Calculated properties

- h-BN, substitutional C on the N site, at the measured lattice, charge 0, spin 1/2, about D3h symmetry, nucleus: B with 3 N at 1.45 Å, 3.32 Å from the atom with the most spin, mean of 2 alike: HSE06 hybrid DFT C_Q(¹¹B) 3.72 MHz, nuclear quadrupole coupling asymmetry η 0.00, net spin within the atom's Voronoi cell 0.004 electrons